We ran ωB97M-V/SMD//B3LYP-D4 on the first intermediate in the aqueous cleavage of the Si-N bond of Si(NH2)3-NH2 (a cluster model of silicon nitride) by HF with acetic acid (3 further explicit waters, etchant at 1 mol/L, its parts already together, associative path; at this point: adduct) and found that its Si–N(leaving group) Wiberg bond index is 0.41, its q_IAO(central Si) is 1.78 e, its leaving N atom charge (IAO) is -0.78 e and its Wiberg bond order of the new Si–F bond is 0.49.
When the second transition state in the aqueous cleavage of the Si-N bond of Si(NH2)2-NH in the ring Si(NH2)2NH(SiH2NH)2 (a cluster model of silicon nitride) by H3PO4 (3 further explicit waters, etchant at 1 mol/L, associative path; at this point: H transfer) is calculated with ωB97M-V/SMD//B3LYP-D4, the Si–N(leaving group) Wiberg bond index is 0.63, the q_IAO(central Si) is 1.71 e and the leaving N atom charge (IAO) is -1.10 e.
We ran ωB97M-V/SMD//B3LYP-D4 on the first transition state (TS1) along the pathway by which H3PO4 breaks the Si–N bond of Si(CH3)(OH)2-NHSiH3 (a cluster representing SiCN) in water (3 further explicit waters, etchant at 1 mol/L, associative path; at this point: Si-O forms) and found that its Si–N(leaving group) Wiberg bond index is 0.49, its q_IAO(central Si) is 1.77 e, its leaving N atom charge (IAO) is -0.94 e and its WBI of the forming Si–O bond is 0.16.
When the third intermediate in the aqueous cleavage of the Si-N bond of Si(NHSiH3)2(NH2)-NH2 (a cluster model of silicon nitride) by water (helped by H3PO4) (3 further explicit waters, etchant at 1 mol/L, associative path; at this point: adduct) is calculated with ωB97M-V/SMD//B3LYP-D4, the Si–N(leaving group) Wiberg bond index is 0.45, the q_IAO(central Si) is 1.70 e and the leaving N atom charge (IAO) is -0.75 e.
When the first transition state in the aqueous cleavage of the Si-N bond of Si(NH2)2(OH)-NHSiH3 (a cluster model of silicon nitride) by water (helped by NH4⁺) (3 further explicit waters, etchant at 1 mol/L, associative path; at this point: Si-O forms and H transfer) is calculated with ωB97M-V/SMD//B3LYP-D4, the Si–N(leaving group) Wiberg bond index is 0.79, the q_IAO(central Si) is 1.78 e, the leaving N atom charge (IAO) is -1.20 e and the WBI of the forming Si–O bond is 0.16.
We ran ωB97M-V/SMD//B3LYP-D4 on the second intermediate in the aqueous cleavage of the Si-N bond of Si(NH2)2F-NHSiH3 (a cluster model of silicon nitride) by water (6 further explicit waters, in pure water, associative path; at this point: adduct) and found that its Si–N(leaving group) Wiberg bond index is 0.79, its q_IAO(central Si) is 1.81 e, its leaving N atom charge (IAO) is -1.18 e and its Wiberg bond order of the new Si–O bond is 0.42.
We ran ωB97M-V/SMD//B3LYP-D4 on the first intermediate in the aqueous cleavage of the Si-N bond of Si(NH2)3-NHSi(CH3)3 (a cluster model of SiCN) by HF with H3O⁺ (3 further explicit waters, etchant at 1 mol/L, its parts already together, associative path; at this point: adduct) and found that its Si–N(leaving group) Wiberg bond index is 0.74, its q_IAO(central Si) is 1.79 e, its leaving N atom charge (IAO) is -1.16 e and its Wiberg bond order of the new Si–F bond is 0.58.
We ran ωB97M-V/SMD//B3LYP-D4 on TS3 for NH3-assisted Si–N hydrolysis of Si(OH)3-NH2 (Si3N4 cluster model) in water (3 further explicit waters, etchant at 1 mol/L, associative path; at this point: Si-N breaks) and found that its Si–N(leaving group) Wiberg bond index is 0.18, its q_IAO(central Si) is 1.89 e and its leaving N atom charge (IAO) is -0.82 e.
We ran ωB97M-V/SMD//B3LYP-D4 on the fourth intermediate in the aqueous cleavage of the Si-N bond of SiH(NH2)2-NHSiH3 (a cluster model of hydrogen-rich nitride or polysilazane) by acid hydrolysis with H3O⁺ (3 further explicit waters, etchant at 1 mol/L, associative path; at this point: adduct) and found that its Si–N(leaving group) Wiberg bond index is 0.64, its q_IAO(central Si) is 1.50 e and its leaving N atom charge (IAO) is -1.16 e.
We ran ωB97M-V/SMD//B3LYP-D4 on the second transition state in the aqueous cleavage of the Si-N bond of Si(NHSiH3)(NH2)2-NH2 (a cluster model of silicon nitride) by HF2⁻ (3 further explicit waters, etchant at 1 mol/L, associative path; at this point: Si-N breaks) and found that its Si–N(leaving group) Wiberg bond index is 0.12, its q_IAO(central Si) is 1.81 e and its leaving N atom charge (IAO) is -0.84 e.
When the fourth transition state in the aqueous cleavage of the Si-N bond of Si(NH2)2F-NHSiH3 (a cluster model of silicon nitride) by HF (4 further explicit waters, etchant at 1 mol/L, associative path; at this point: H transfer) is calculated with ωB97M-V/SMD//B3LYP-D4, the Si–N(leaving group) Wiberg bond index is 0.51, the q_IAO(central Si) is 1.85 e and the leaving N atom charge (IAO) is -1.03 e.
When TS3 for NH3-assisted Si–N hydrolysis of SiF3-N(SiH3)2 (Si3N4 cluster model) in water (3 further explicit waters, etchant at 1 mol/L, associative path; at this point: H transfer) is calculated with ωB97M-V/SMD//B3LYP-D4, the Si–N(leaving group) Wiberg bond index is 0.49, the q_IAO(central Si) is 1.98 e and the leaving N atom charge (IAO) is -1.21 e.